formula & symmetry & system & theory & remark & result \\
\hline
TaNb & P4/nmm & Hf_Ta (next to 4 Nb and 4 Ta), doped with 6.25% hafnium & PBE & - & density of electronic states g(E) within roughly 0.4 eV on either side of the Fermi level 1.376 states/eV per atom \\
Pd₂Au₃Sb₂Si₃ & P2/m & - & RPBE & - & density of electronic states g(E) within roughly 0.4 eV on either side of the Fermi level 0.372 states/eV per atom \\
LiZrSiP & P4/nmm & - & LDA & - & density of electronic states g(E) within roughly 0.4 eV on either side of the Fermi level 0.180 states/eV per atom \\
Pd & Fm3̄m & - & LAK & doubtful & density of electronic states g(E) within roughly 0.4 eV on either side of the Fermi level 1.480 states/eV per atom \\
CuAl₄ & Immm & - & PBEsol & - & density of electronic states g(E) within roughly 0.4 eV on either side of the Fermi level 0.402 states/eV per atom \\
In₂GaSb₃ & P3m1 & Cd_In (site 2 of 2), sublattice concentration 1/8 & LDA & - & density of electronic states g(E) within roughly 0.4 eV on either side of the Fermi level 0.193 states/eV per atom \\
Co₂IrAl₃ & P3̄m1 & - & LDA & doubtful & density of electronic states g(E) within roughly 0.4 eV on either side of the Fermi level 0.390 states/eV per atom \\
Si₄Ge₃C & P4̄3m & - & LDA & - & density of electronic states g(E) within roughly 0.4 eV on either side of the Fermi level 0.081 states/eV per atom \\
FeCr2S4 & I41/amd & Ti substituting for Cr, 1 in 8 & PBEsol & - & density of electronic states g(E) within roughly 0.4 eV on either side of the Fermi level 0.605 states/eV per atom; spin polarization ratio near the Fermi energy 61.77 %; total spin moment per cell 5.904 Bohr magnetons; maximum atom-resolved spin moment 2.569 Bohr magnetons \\
MgAl & R3̄m & Sn_Al, sublattice concentration 1/16 & PBE & - & density of electronic states g(E) within roughly 0.4 eV on either side of the Fermi level 0.439 states/eV per atom \\
TaNbWP₃ & P3m1 & neutral P_W, 24-atom supercell & PBEsol & - & density of electronic states g(E) within roughly 0.4 eV on either side of the Fermi level 0.322 states/eV per atom \\
CaNiH₃ & R3̄m & Ti_Ca, sublattice concentration 1/7 & PBEsol & - & density of electronic states g(E) within roughly 0.4 eV on either side of the Fermi level 0.215 states/eV per atom; spin polarization ratio near the Fermi energy 13.88 % \\
Ti₂SiGe & P6̄m2 & - & TPSS & - & density of electronic states g(E) within roughly 0.4 eV on either side of the Fermi level 0.546 states/eV per atom \\
Li₂CuP & P6₃/mmc & Pb_Li, sublattice concentration 1/16 & PBEsol & - & density of electronic states g(E) within roughly 0.4 eV on either side of the Fermi level 0.119 states/eV per atom \\
PdPtTe2 & Pm & Al substituting for Pt (site 2 of 3), 25% Al & r2SCAN & - & density of electronic states g(E) within roughly 0.4 eV on either side of the Fermi level 0.233 states/eV per atom \\
TaN & P63/mmc & - & PBEsol & - & density of electronic states g(E) within roughly 0.4 eV on either side of the Fermi level 0.158 states/eV per atom \\
Ti₂PtNiSi₂ & Pmn2₁ & neutral Pt_Ti (11-fold site), 24-atom supercell & r2SCAN & - & density of electronic states g(E) within roughly 0.4 eV on either side of the Fermi level 0.546 states/eV per atom \\
TiHfCN & R3m & - & LDA & - & density of electronic states g(E) within roughly 0.4 eV on either side of the Fermi level 0.280 states/eV per atom \\
HfTaS₃Se & P3m1 & - & PBE+D3(BJ) & - & density of electronic states g(E) within roughly 0.4 eV on either side of the Fermi level 0.316 states/eV per atom \\
bcc Fe & - & Co_Fe, sublattice concentration 1/32 & PBE & - & density of electronic states g(E) within roughly 0.4 eV on either side of the Fermi level 0.901 states/eV per atom; spin polarization ratio near the Fermi energy 26.64 %; total spin moment per cell 70.82 Bohr magnetons; maximum atom-resolved spin moment 2.289 Bohr magnetons \\
YNiAl & P6̄2m & - & PBEsol & - & density of electronic states g(E) within roughly 0.4 eV on either side of the Fermi level 0.727 states/eV per atom \\
Co4HfZrSi3Ge & Amm2 & - & PBE & - & density of electronic states g(E) within roughly 0.4 eV on either side of the Fermi level 0.619 states/eV per atom; Co₄HfZrSi₄–Co₄HfZrGe₄ mixing energy (Cmmm endmembers as reference) 2.827 meV/atom \\
Ag₂CuAl₉ & P4/mmm & - & PBEsol & doubtful & density of electronic states g(E) within roughly 0.4 eV on either side of the Fermi level 0.381 states/eV per atom \\
Hf₂Ge & I4/mcm & neutral V_Hf, 24-atom supercell & LDA & - & density of electronic states g(E) within roughly 0.4 eV on either side of the Fermi level 0.680 states/eV per atom \\